Relaxed structures from a DFT study of an Al vacancy near the interface of SiO2 on the polar faces of Al0.25Ga0.75N

They can include metastable forms and reference structures, such as a clean host or a free molecule. Learned potentials proposed many of the starting structures, and made any amorphous part.

A periodic cell (Al39Ga118H12N150O146Si66, charge +1), relaxed in HSE06:
531
Lattice="11.0371 11.4701 0 -11.9201 11.4701 0 0.8757 -0.6175 24.9292" pbc="T T T"
N -2.983 7.172 0.496
N -9.173 8.832 0.456
N 2.303 8.833 0.451
N -3.421 18.644 0.489
N -6.85 11.056 0.6
N 4.625 11.061 0.589
N -2.072 4.155 0.692
N 3.297 5.709 0.722
N 0.161 6.44 0.71
N -6.055 7.928 0.698
N 5.426 7.929 0.692
N -2.511 15.619 0.688
N -5.678 16.356 0.748
N 2.856 17.182 0.729
N -0.275 17.908 0.713
N 5.801 16.361 0.754
N -1.158 21.03 0.847
N -1.102 1.133 0.935
N 1.036 3.389 0.855
N -0.723 9.558 0.85
N -3.691 10.315 0.86
N 7.789 10.319 0.853
N -10.034 11.879 0.879
N 1.442 11.883 0.873
N -1.545 12.599 0.938
N -4.691 13.367 0.876
N 6.787 13.378 0.87
N 0.596 14.859 0.859
N -7.784 14.157 0.956
N 3.696 14.164 0.956
Ga -1.184 7.708 1.234
Ga -7.382 9.295 1.222
Ga 4.096 9.298 1.206
Ga -3.886 16.87 1.237
Ga -1.618 19.179 1.227
Ga -0.322 4.695 1.341
Ga -3.448 5.403 1.254
Ga 1.921 7.026 1.257
Ga -4.257 8.506 1.311
Ga 7.225 8.509 1.299
Al -10.419 10.059 1.283
Al 1.052 10.064 1.274
Ga 6.356 11.558 1.334
Ga -8.17 12.311 1.317
Ga 3.304 12.319 1.305
Ga -0.762 16.164 1.342
Ga 1.484 18.499 1.27
Ga -2.462 2.392 1.408
Ga 2.79 3.965 1.422
Al 5.022 6.166 1.368
Al -1.989 10.851 1.441
Al 9.496 10.854 1.43
Ga -5.123 11.548 1.356
Ga -2.904 13.858 1.409
Ga 2.349 15.44 1.43
Al 4.58 17.64 1.381
Al 0.597 1.651 1.461
Al 0.153 13.121 1.462
Ga -6.009 14.631 1.496
Ga 5.47 14.64 1.505
N -3.44 5.45 3.245
N 1.97 7.012 3.243
N -1.202 7.72 3.215
N -7.368 9.227 3.226
N 4.108 9.23 3.218
N 1.101 9.987 3.194
N -3.876 16.915 3.227
N -1.635 19.191 3.207
N 0.666 21.452 3.204
N 0.632 1.644 3.325
N -0.306 4.691 3.289
N 5.009 6.216 3.275
N -4.316 8.482 3.261
N 7.167 8.485 3.255
N -2.031 10.793 3.315
N 9.456 10.797 3.304
N -5.143 11.556 3.307
N 6.339 11.568 3.286
N -8.189 12.324 3.292
N 3.284 12.332 3.28
N 0.189 13.114 3.326
N -0.746 16.16 3.29
N 4.568 17.689 3.282
N 1.535 18.484 3.259
N 2.81 3.993 3.356
N -2.942 13.874 3.354
N 8.537 13.877 3.353
N -6.008 14.669 3.409
N 5.471 14.677 3.417
N 2.369 15.469 3.365
Al 5.427 7.988 3.832
Ga 1.032 3.437 3.942
Ga -2.084 4.212 3.924
Al 3.254 5.746 3.884
Ga 0.165 6.482 3.87
Ga -2.963 7.222 3.893
Al -6.052 7.988 3.865
Al 2.375 8.758 3.854
Ga -0.694 9.5 3.858
Ga -3.816 10.271 3.913
Ga 7.669 10.289 3.883
Ga -6.901 11.019 3.917
Ga 4.581 11.037 3.885
Ga -9.966 11.797 3.873
Ga 1.512 11.798 3.87
Ga -1.592 12.592 3.925
Ga 9.888 12.596 3.923
Ga -7.795 14.124 3.942
Ga 3.683 14.129 3.943
Ga 0.593 14.907 3.944
Ga -2.523 15.678 3.921
Al -5.588 16.437 3.894
Al 5.883 16.449 3.919
Al 2.825 17.221 3.907
Ga -0.27 17.951 3.87
Ga -3.392 18.683 3.865
Al 1.947 20.229 3.882
Ga -1.132 20.971 3.856
Ga -4.706 13.339 3.965
Ga 6.774 13.348 3.964
N 3.221 5.756 5.786
N -2.951 7.249 5.848
N -6.059 8.029 5.778
N 5.417 8.027 5.772
N 2.393 8.737 5.778
N -0.699 9.513 5.811
N 7.629 10.328 5.842
N 4.608 11.027 5.85
N -9.978 11.812 5.822
N 1.505 11.808 5.823
N -5.577 16.435 5.789
N 5.889 16.447 5.816
N 2.797 17.229 5.812
N -0.25 17.923 5.849
N -3.381 18.704 5.818
N 1.966 20.212 5.811
N -1.144 20.983 5.809
N 0.997 3.446 5.876
N -2.033 4.218 5.873
N 0.19 6.455 5.85
N -3.852 10.309 5.872
N -6.878 11.011 5.885
N -1.595 12.583 5.863
N 9.882 12.586 5.862
N -4.723 13.309 5.903
N 6.755 13.314 5.904
N -7.802 14.125 5.887
N 3.678 14.124 5.886
N 0.559 14.914 5.877
N -2.474 15.685 5.872
Al 4.127 9.276 6.339
Ga 2.78 3.96 6.445
Al -0.292 4.7 6.447
Ga 5.008 6.23 6.406
Al 1.929 6.988 6.406
Ga 7.196 8.515 6.388
Al -7.332 9.256 6.445
Ga 1.057 10.033 6.448
Ga -2.045 10.782 6.439
Ga 9.437 10.786 6.437
Ga -2.932 13.866 6.449
Ga 2.343 15.434 6.449
Al -0.73 16.167 6.446
Al 1.492 18.455 6.415
Ga -1.609 19.213 6.449
Ga 0.618 21.504 6.447
Ga 0.621 1.624 6.463
Ga -3.395 5.468 6.511
Ga -1.173 7.745 6.455
Ga -4.3 8.508 6.491
Al -5.151 11.555 6.476
Al 6.328 11.563 6.469
Ga -8.218 12.312 6.473
Ga 3.264 12.318 6.468
Ga 0.181 13.093 6.465
Ga 8.546 13.872 6.45
Ga -6.016 14.655 6.477
Ga 5.46 14.663 6.481
Ga -3.835 16.933 6.505
Ga 4.574 17.722 6.495
N 3.984 9.447 8.231
N -0.289 4.675 8.335
N 1.942 6.971 8.324
N 7.427 8.557 8.314
N -0.729 16.138 8.333
N 1.497 18.435 8.321
N 0.653 1.58 8.411
N 2.802 3.913 8.387
N 5.009 5.955 8.355
N -1.196 7.772 8.406
N -7.296 9.233 8.361
N -10.409 10.095 8.416
N 1.062 10.096 8.426
N -2.04 10.77 8.378
N 9.454 10.781 8.382
N -5.157 11.574 8.375
N 6.324 11.583 8.38
N -8.246 12.357 8.431
N 3.236 12.371 8.431
N 0.215 13.049 8.411
N -2.936 13.853 8.371
N 8.542 13.861 8.374
N -6.045 14.686 8.44
N 5.431 14.704 8.44
N 2.372 15.397 8.386
N -1.626 19.24 8.404
N -3.438 5.449 8.466
N -6.412 6.25 8.491
N -4.34 8.482 8.458
N -3.875 16.91 8.472
Ga 0.12 6.467 8.941
Al -7.802 14.146 8.934
Al 3.681 14.163 8.934
Ga -0.304 17.929 8.93
Ga 1.946 20.235 8.908
Ga 1.025 3.389 9.03
Ga -2.059 4.175 9.01
Ga 3.232 5.674 9.049
Ga 2.348 8.752 8.958
Ga -3.818 10.28 8.995
Ga 7.679 10.339 9.021
Ga -6.915 11.041 9.016
Al -9.962 11.84 9.038
Al 1.52 11.846 9.042
Ga -1.603 12.57 8.964
Ga 9.878 12.585 8.969
Ga -4.7 13.364 9.016
Ga 6.775 13.397 9.02
Ga 0.599 14.862 9.029
Ga -2.486 15.625 9.012
Ga 2.843 17.16 9.023
Ga -2.963 7.243 9.101
Al -6.052 8.01 9.145
Ga -0.713 9.54 9.069
Ga 4.579 11.098 9.064
Al 5.884 16.43 9.131
Ga -3.362 18.671 9.128
Ga -1.134 21.012 9.073
Al -5.549 16.372 9.171
N -7.833 14.199 10.774
N 3.652 14.205 10.77
N 1.921 20.162 10.844
N -2.038 4.112 10.92
N 0.175 6.499 10.864
N 2.391 8.704 10.893
N -3.783 10.294 10.912
N 7.687 10.279 10.932
N -1.618 12.589 10.866
N 9.858 12.587 10.874
N -2.486 15.579 10.924
N -0.281 17.959 10.856
N 0.994 3.316 10.976
N 3.221 5.741 11.025
N -2.938 7.247 11.043
N -6.948 11.025 11.007
N 4.532 11.021 11.037
N -9.932 11.86 10.991
N 1.558 11.867 10.996
N -4.664 13.387 10.966
N 6.817 13.382 10.973
N 0.552 14.784 10.975
N 2.767 17.197 11.006
N -6.132 8.082 11.138
N -0.657 9.584 11.069
N -5.609 16.408 11.122
N 5.879 16.406 11.094
N -3.393 18.712 11.058
N -1.091 21.052 11.077
Al 1.887 6.966 11.216
Al 1.441 18.427 11.165
Al 0.551 1.546 11.549
Ga -0.279 4.68 11.522
Ga -2.051 10.84 11.543
Ga -5.126 11.58 11.51
Ga 6.356 11.588 11.541
Ga -8.124 12.466 11.479
Ga 3.362 12.493 11.51
Al 0.105 13.016 11.549
Al -2.894 13.839 11.542
Al 8.587 13.85 11.545
Ga -0.719 16.145 11.521
Ga 2.746 3.885 11.648
Al -7.534 9.335 11.65
Ga -10.294 10.051 11.569
Ga 1.15 10.07 11.56
Ga 9.441 10.838 11.552
Ga -6.101 14.535 11.588
Ga 5.384 14.56 11.57
Ga 2.308 15.371 11.64
Ga -3.313 5.412 11.66
Ga -1.146 7.742 11.737
Ga -4.259 8.546 11.68
Ga -3.752 16.87 11.678
Ga -1.567 19.209 11.74
N 5.327 8.102 11.781
Ga 7.283 8.554 11.776
Al 3.886 9.412 11.823
Ga 4.534 17.691 11.796
Ga 4.952 6.14 11.923
O 4.629 13.449 13.023
O -6.854 13.479 13.038
O -8.801 9.735 13.101
O 0.244 0.982 13.171
H 2.807 3.827 13.174
O 2.644 9.771 13.176
O -0.209 12.407 13.158
O -2.595 13.611 13.23
O 8.88 13.63 13.235
H 2.365 15.249 13.162
O -0.095 5.156 13.255
H -0.922 7.859 13.254
O -4.988 11.413 13.279
O 6.495 11.356 13.3
O -0.551 16.626 13.253
H -1.378 19.315 13.26
O -2.778 5.25 13.372
O -3.959 8.931 13.445
O -3.234 16.725 13.389
O 7.653 8.928 13.52
O 4.53 17.518 13.62
O 4.944 5.91 13.73
O -2.403 11.048 13.712
O 9.096 11.08 13.724
Si -1.621 12.554 13.942
Si 9.868 12.587 13.95
Si -3.991 10.422 14.031
Si 7.536 10.427 14.074
Si -1.395 5.241 14.191
Si -1.843 16.71 14.197
O 3.288 7.688 14.619
Si 4.753 13.742 14.638
O 2.822 19.164 14.625
Si -8.482 9.274 14.683
Si 3.005 9.266 14.734
Si -6.724 13.76 14.651
O -5.529 14.874 14.79
O 5.931 14.876 14.771
O -7.098 10.042 14.92
O 4.405 10.02 14.937
Si 4.1 6.333 15.036
Si 3.688 17.826 14.959
O -8.19 14.23 15.145
O 3.28 14.184 15.133
O -1.303 4.01 15.227
O -1.398 6.554 15.172
O -1.758 15.47 15.221
O 2.549 16.693 15.229
O -1.839 18.02 15.181
O 2.924 5.25 15.33
O -0.855 1.469 15.488
O 5.153 12.478 15.545
O -1.288 12.927 15.474
O -4.569 10.494 15.55
O 6.933 10.501 15.582
O -6.346 12.487 15.554
O 1.152 3.214 15.729
O 0.711 14.7 15.678
O -9.607 9.542 15.813
Si 2.242 15.216 15.817
Si 2.675 3.743 15.87
O -3.735 5.582 15.884
O 1.897 9.52 15.87
Si -6.118 10.923 15.855
Si 5.378 10.919 15.867
O -4.182 17.063 15.902
Si -0.418 2.953 16.03
Si -0.852 14.417 16.007
Si -4.803 15.547 16.083
Si 6.671 15.541 16.065
O -6.448 6.574 16.328
Si -2.543 6.659 16.29
Si -2.983 18.133 16.3
O 5.007 6.581 16.392
O -2.847 8.255 16.533
O 8.632 8.258 16.541
O -0.56 9.636 16.655
O 7.686 14.48 16.736
O -1.006 21.112 16.657
O -3.782 14.491 16.753
O 5.474 15.738 17.14
Si 0.955 9.376 17.198
O -6.003 15.739 17.156
Si 0.522 20.856 17.165
O 2.985 3.75 17.433
Si -2.01 9.381 17.36
Si 9.471 9.382 17.368
O -6.591 10.578 17.351
O 4.891 10.581 17.358
O 2.528 15.255 17.382
O -0.877 3.051 17.589
O -2.87 10.731 17.633
O 8.615 10.734 17.647
O -1.295 14.514 17.571
Si 5.578 5.752 17.704
O -2.03 6.16 17.741
Si 5.134 17.232 17.659
O -2.465 17.633 17.749
O 1.064 7.919 17.938
O 0.638 19.401 17.915
Si -2.433 2.96 18.082
Si -2.846 14.43 18.084
O -10.049 10.532 18.232
O 1.413 10.525 18.261
O -4.574 6.276 18.484
O 6.914 6.26 18.517
Si 2.679 16.071 18.744
O 3.935 17.099 18.721
Si 3.123 4.589 18.785
O 4.386 5.607 18.772
Si -3.069 5.77 18.922
O -1.598 8.911 18.857
Si -6.548 11.013 18.907
Si 4.929 11.005 18.918
O -3.038 13.048 18.872
O 8.409 13.052 18.876
Si -3.491 17.235 18.938
O -2.045 20.373 18.863
O 1.82 5.525 18.988
Si -3.449 11.501 18.961
Si 8.027 11.498 18.973
O 1.376 17.001 18.971
O -2.926 4.158 19.068
O -7.431 12.361 19.121
O 4.049 12.354 19.127
O -3.328 15.625 19.083
O -5.021 11.396 19.17
O 6.458 11.37 19.19
Si 1.373 7.047 19.295
Si 0.943 18.528 19.275
O -7.031 9.729 19.79
O 4.436 9.718 19.791
Si -10.235 11.083 19.76
Si 1.235 11.088 19.784
O 2.942 14.891 19.801
O 3.372 3.419 19.853
O 2.105 1.157 19.975
O 2.599 7.794 20.032
O 1.662 12.633 19.982
O 2.176 19.264 20.01
Si -8.338 13.31 20.092
Si 3.142 13.317 20.083
Si -1.531 9.835 20.195
Si 9.956 9.837 20.194
O -0.294 10.863 20.212
O 11.191 10.863 20.182
O -2.587 6.488 20.28
O 0.086 6.873 20.284
O -2.824 10.779 20.27
O 8.665 10.785 20.281
O -3.009 17.96 20.291
O -0.339 18.362 20.273
Si -8.207 9.092 20.713
Si 3.262 9.093 20.723
O -9.342 10.238 20.802
O 2.138 10.247 20.822
Si -1.309 7.115 21.056
Si -1.729 18.594 21.056
O -1.45 8.706 21.326
O -1.874 20.184 21.331
O -7.576 13.344 21.51
O 3.899 13.366 21.505
O -6.114 11.213 22.102
O 5.355 11.225 22.094
O -7.836 8.652 22.238
O 3.643 8.656 22.247
O -1.394 6.453 22.563
Si -6.665 12.622 22.603
Si 4.806 12.635 22.598
O -1.817 17.931 22.565
O 5.365 4.199 23.228
O -5.33 8.632 23.177
O 6.152 8.635 23.172
O 4.922 15.675 23.234
O 0.003 4.283 23.292
O 1.564 7.31 23.259
O -0.436 15.752 23.292
O 1.128 18.776 23.261
O -1.264 1.919 23.39
O -2.693 4.101 23.398
O 2.766 4.703 23.35
O -4.081 6.251 23.411
O -5.48 13.41 23.382
O -1.707 13.385 23.387
O 5.993 13.417 23.38
O -3.132 15.571 23.398
O 2.325 16.165 23.357
O -4.514 17.725 23.403
O 1.561 0.869 23.52
Ga -5.448 10.369 23.537
Ga 6.027 10.374 23.523
O 1.111 12.341 23.515
O 4.686 6.611 23.553
O -2.748 8.324 23.587
O 8.735 8.328 23.58
Si 2.706 8.376 23.558
O -1.135 10.339 23.646
O 10.345 10.347 23.644
O -3.707 10.902 23.596
O 7.77 10.904 23.591
O 4.235 18.085 23.56
Si 2.273 19.842 23.556
Ga 1.202 5.567 23.682
Si -2.526 6.739 23.686
O -9.453 9.856 23.689
O 2.017 9.859 23.692
O -7.779 12.113 23.747
O 3.692 12.122 23.74
Ga -4.895 15.183 23.723
Ga 6.582 15.191 23.729
Ga 0.764 17.035 23.685
Si -2.958 18.213 23.678
Si -1.263 3.462 23.803
Si 4.216 5.076 23.848
Si 6.158 7.234 23.843
Si -1.701 14.928 23.8
Ga -0.187 0.592 23.882
Si -5.327 7.232 23.852
Ga -0.634 12.055 23.883
Si 3.772 16.547 23.857
Si -2.607 9.848 24.02
Si 8.873 9.852 24.013
Si -9.189 11.407 24.049
Si 2.283 11.413 24.044
H 1.936 2.75 24.761
H 0.092 9.041 24.761
H -3.85 12.716 24.781
H 7.628 12.739 24.776
H 1.5 14.223 24.765
H -0.332 20.512 24.757
H -6.813 13.572 24.873
H 4.671 13.589 24.873
